With PET-MAD (a learned potential), we obtain for the S jump between two O neighbors of Si⁴⁺ in Si(001)/SiO2 interface model A (site 31, Si-O-Si bond angles of 161° and 148°) a formation energy E_f relative to the atom in bulk crystalline Si of 2.16 eV and a migration barrier Em of 0.359 eV.
With HSE06 (VASP, on a learned potential's structure), we obtain for O hopping along Si³⁺-CH2(for O)-Si⁴⁺ at a Si(001)/SiO2 interface, model A (across 1: Si-O-Si 118°) a formation energy E_f relative to the atom in bulk crystalline Si of 1.35 eV and a migration barrier Em of 1.27 eV.
With r2SCAN (VASP, on a learned potential's structure), we obtain for Si hopping along O-Si⁴⁺-O at a Si(111)/SiO2 interface, model A (around 16: Si-O-Si 139° and 152°) a formation energy E_f relative to the atom in bulk crystalline Si of 4.22 eV, a total-energy change for the migration step of 0.575 eV and a migration barrier Em of 2.47 eV.
With PET-MAD (a learned potential), we obtain for C diffusing via O-Si⁴⁺-O in a-SiO2 (model C, site 60, Si-O-Si bond angles of 131° and 129°) a formation energy E_f relative to the atom in bulk crystalline Si of 4.11 eV and a migration barrier Em of 1.46 eV.